First-principles data

h-BN-like Al₀.₇₅Sc₀.₂₅N with 4.17% In substitution on the cation sublattice, layers constrained to be planar, 0 GPa, Al₃₄Sc₁₂In₂N₄₈ quasirandom supercell, single configuration by r2SCAN+rVV10 (remark: not checked against measurements) → lattice constant a 3.411 Å, lattice constant c 4.292 Å
cubic zinc-blende Ga₀.₇₅Sc₀.₂₅N with 4.17% of the cations substituted by Y, 0 GPa, Ga₃₄Sc₁₂Y₂N₄₈ quasirandom supercell, single configuration by LDA (remark: not checked against measurements) → lattice constant a 4.574 Å
h-BN-like Al₀.₆₇Sc₀.₃₃N with 18.8% Ti and 6.25% compensating vacancies on the cation sublattice, constrained to be planar, 0 GPa, Al₂₀Sc₁₆Ti₉N₄₈ quasirandom supercell, single configuration by PBEsol (remark: not checked against measurements) → lattice constant a 3.471 Å, lattice constant c 4.294 Å
layered hexagonal (held flat) AlN with In on 16.7% of the cation sites, clamped to the wurtzite phase's (0001) plane at +1% biaxial strain, one quasi-random Al40In8N48 cell by r2SCAN (remark: not checked against measurements) → lattice constant a 3.209 Å, lattice constant c 4.605 Å